crystal  system  functional  result
Hf0.5Zr0.5O2 with the tetragonal P42/nmc structure  clamped to the polar phase's (101) plane at +1% biaxial strain, in its own lowest orientation, one quasi-random Hf16Zr16O64 cell  r2SCAN+rVV10  CN_eff(Hf) 6.5; mean bond length of hafnium atoms 2.139 Å; CN_eff(Zr) 6.6; mean bond length of zirconium atoms 2.153 Å; CN_eff(O) 3.3; mean bond length of oxygen atoms 2.146 Å
antipolar orthorhombic (Pbca) HfO2  clamped to the polar phase's (101) plane at +2% biaxial strain, in its own lowest orientation  r2SCAN+rVV10  CN_eff(Hf) 6.8; mean bond length of hafnium atoms 2.149 Å; CN_eff(O) 3.5; mean bond length of oxygen atoms 2.148 Å